Simulation summary

Q: What does PET-MAD-S 1.6 (machine-learned potential) give for LiTlIn₂C₂ (P-6m2)?
A: The frequency of the lowest Γ-point optical mode (negative values denote imaginary frequencies) is 23.49 1/cm.

Q: What does PBEsol give for Ru2IrNiAl4 (R-3m)?
A: The density of states within about 0.2 eV of the Fermi energy is 0.181 states/eV per atom.

Task: estimate the r2SCAN result for a two-dimensional crystal of Mn₂FeO₆ (remark: not the ground state).
Answer: net magnetic moment μ 1.11 μB/atom

Task: estimate the PBE result for HfZrSiGeO₈ (I-4) (+3.38% shear strain between [110] and [001]).
Answer: mean nearest-neighbor separation 1.797 Å, distance from germanium to the closest atom in its first coordination shell 1.786 Å and maximum distance from Ge to its first-shell neighbors 1.789 Å